First-principles data

Q: What does optB88-vdW//rev-vdW-DF2 give for scission of CH₃I* into CH₃* and I* on the (011) face of IrSi terminated by Si (axes b < a < c) (remark: not checked against measurements)?
A: The ΔE of reaction with adsorbates at infinite separation is -1.70 eV.

Task: estimate the HSE06-D3(BJ)//r²SCAN+rVV10 result for the reaction O-Hf(C5H5)(NMe2)2* + OH → O-Hf(C5H5)(NMe2)(OH)* + NMe2 (ligand's substitution by a radical; following O-H* + HfCp(NMe2)3 → O-Hf(C5H5)(NMe2)2* + HNMe2; the grafted Hf is bonded to one O of the surface) on hydroxylated α-cristobalite SiO₂(101) with 4.9 single silanols per nm² (A = 1.63 nm² per surface cell) (remark: not checked against measurements).
Answer: E(separated products) − E(separated reactants) -1.66 eV

Task: estimate the rev-vdW-DF2//r²SCAN+rVV10 result for the reaction MoF5* + H2 → MoHF4* + HF on amorphous Si3N4 with 4.3 NH2 and 4.3 NH per nm², carrying the product of N-H* + MoF6 → N-MoF5* + HF (1.16 nm² cell) (remark: not checked against measurements; its edge-sharing tetrahedra may be unusually reactive; one patch of a glass that a learned potential made; the precursor's own reaction is doubtful; the slab has a lower form).
Answer: adsorbed-product state energy with respect to the isolated reactants 0.82 eV, E(separated products) − E(separated reactants) 1.47 eV, energy of the separated products relative to the separated reactants, with surface annealing 0.99 eV and ΔE_des (gaseous product) 0.65 eV

Q: What does r²SCAN+rVV10//rev-vdW-DF2 give for the reaction CH3CH2CH2* → CH3CH2CH* + H* on Al-terminated θ-CuAl2(001) (remark: not checked against measurements)?
A: The ΔE of reaction with adsorbates at infinite separation is -0.09 eV.

Task: estimate the optB88-vdW//r²SCAN+rVV10 result for the reaction triazole → C2H3N3* (with its ring open; triazole = 1,2,4-triazole) on bare Ru(0001) (1.01 nm² cell) (remark: not checked against measurements).
Answer: ΔE, separated reactants → adsorbed products, annealed surface -3.00 eV

Task: estimate the r²SCAN+rVV10//rev-vdW-DF2 result for the reaction Al(CH3)3Cl* → Al(CH3)2Cl* + CH3* on Cu(111) (remark: this method puts whole depositions too far uphill).
Answer: ΔE of reaction with adsorbates at infinite separation -0.50 eV

Q: What does optB88-vdW//r²SCAN+rVV10 give for the reaction MoO2Cl2 → MoOCl2* + O* at a full inhibitor layer of (dimethylamino)trimethylsilane (bound by SiMe3(NMe2) → SiC5H14N* + ½ H2; 2.0 per nm²) on bare cobalt(0001) (A = 1.47 nm² per cell) (remark: not checked against measurements)?
A: The adsorbed-product state energy with respect to the isolated reactants is -1.73 eV.

Task: estimate the rev-vdW-DF2//r²SCAN+rVV10 result for the etch step HCl(g) → Cl (on 3 W) + H (on 3 W) (HCl breaking its H-Cl bond) on bare WC(0001), ending in W (surface area of 0.88 nm² per cell) (remark: not checked against measurements).
Answer: ΔE_rxn (separated reactants → product) -3.00 eV

Task: estimate the ωB97M-V//r²SCAN+rVV10 with a CCSD(T) cluster correction result for the reaction H* + H* → H2(g) (recombinative desorption) at the two atoms of one dimer (Ge-H and Ge-H) on H-passivated Si₀.₇₅Ge₀.₂₅(001)-(2×1) strained to the Si lattice constant (−1.0%) (A = 2.36 nm² per surface cell) (remark: not checked against measurements; one random arrangement of the alloy).
Answer: E_rxn to fully separated products 1.56 eV, reaction energy with products still adsorbed 1.51 eV and desorption energy of the volatile product 0.05 eV

Task: estimate the optB88-vdW//rev-vdW-DF2 result for the reaction CH3CH(CH3)NC* → CH3CH(CH2)NC* + H* on Ni(111) (remark: not checked against measurements).
Answer: ΔE of reaction with adsorbates at infinite separation 0.44 eV

Task: estimate the rev-vdW-DF2 result for the elementary step Mo(CH₃)F₅* + H* → MoF₅* + CH₄* on Mo(321) (remark: this method puts whole depositions too far uphill).
Answer: ΔE of reaction with adsorbates at infinite separation -0.73 eV

Task: estimate the r²SCAN+rVV10 result for the reaction MoF6 → MoF6* (between the inhibitors) at a full inhibitor layer of butylphosphonic acid (bound by BuPO3H2 → PC4H10O3* + ½ H2; 5.6 per nm²), less one molecule per cell, on pristine (100) surface of TiN (A = 1.78 nm² per cell) (remark: not checked against measurements).
Answer: adsorbed-product state energy with respect to the isolated reactants -3.54 eV

Task: estimate the r²SCAN on r²SCAN+rVV10 geometries result for the reaction P=O + HF → P(F)-OH of one molecule with one P=O bond in P-doped silica glass (PSG, atomic P/Si = 1/8, Si₃₂P₄O₇₄ supercell) (one typical site, bond length 1.45 Å, first shell of attacked P: O at 1.45, 1.55, 1.55, 1.59 Å, first shell of double-bonded O: 1 P) (remark: the same calculation in r2SCAN+rVV10 missed its lab check on reaction energies; the glass is a bond-switching model).
Answer: ΔrE relative to the infinitely separated molecule and glass, negative if exoergic 0.21 eV

Q: What does optB88-vdW//rev-vdW-DF2 give for the reaction Ir(cod)* + O* → Ir(cyclo[CCH2CH2CHCHCH2CH2CH])* + OH* on Ir(111) (cod: 1,5-cyclooctadiene) (remark: this method puts whole depositions too far uphill)?
A: The ΔE of reaction with adsorbates at infinite separation is 0.20 eV.

Task: estimate the rev-vdW-DF2 on r²SCAN+rVV10 geometries result for the reaction Si-H + NH3 → Si-NH2 + H2 of one molecule with one Si-H bond in hydrogenated amorphous silicon carbide (SiC:H) with 42% H (modelled as Si40C44H60) (at one 1.49 Å bond picked for a low transition state, with the attacked Si bonded to 1 H and 3 C, and the leaving H to 1 Si) (remark: the same calculation in r2SCAN+rVV10 missed its lab check on reaction energies; the glass is a bond-switching model).
Answer: reaction energy (relative to the gas-phase molecule and pristine glass, by-product in the gas phase, negative if exothermic) -0.40 eV

Q: What does r²SCAN+rVV10//rev-vdW-DF2 give for the elementary step TaI₅* + * → TaI₄* + I* on Al₃Ta(110) with Al termination (remark: this method puts whole depositions too far uphill)?
A: The ΔE of reaction with adsorbates at infinite separation is -1.22 eV.